DFT results

- wurtzite zinc(II) oxide [P63mc], Cu dopant on a Zn site (CuZn), charge +1, spin 1, about C1 symmetry, nucleus: Cu with 4 O at 1.88 to 1.91 Å, part of the defect and with the most spin: r2SCAN on HSE06 geometries (remark: transition-metal guests' couplings missed their lab check; much of the isotropic part may be the PAW potential's error; the orbital term is left out, and may be large) ⁶³Cu isotropic hyperfine constant -192 MHz
- diamond cubic Si [Fd-3m], Cu on Si's site, charge +1, spin 1, about C3v symmetry, nucleus: Cu with 4 Si at 2.35 to 2.42 Å, part of the defect and with the most spin: r2SCAN on HSE06 geometries (remark: transition-metal guests' couplings missed their lab check; the ground state is unsure; much of the isotropic part may be the PAW potential's error; the orbital term is left out, and may be large) ⁶³Cu isotropic hyperfine constant -51.0 MHz
- anatase titania [I41/amd], Cu dopant on a Ti site (CuTi), charge +1, spin 2, about Cs symmetry, nucleus: Cu with 6 O at 1.94 to 2.04 Å, part of the defect and with the most spin: DD-PBE0 on HSE06 geometries (remark: transition-metal guests' couplings missed their lab check; a lower, rearranged state exists; much of the isotropic part may be the PAW potential's error; the orbital term is left out, and may be large) ⁶³Cu isotropic hyperfine constant -146 MHz
- carbon [Fd-3m], Cu on a lattice site (CuC), charge +1, spin 1, about C3v symmetry, nucleus: Cu with 7 C at 1.79 to 2.48 Å, part of the defect and with the most spin: PBEsol on HSE06 geometries (remark: transition-metal guests' couplings missed their lab check; much of the isotropic part may be the PAW potential's error; the orbital term is left out, and may be large) ⁶³Cu isotropic hyperfine constant -41.6 MHz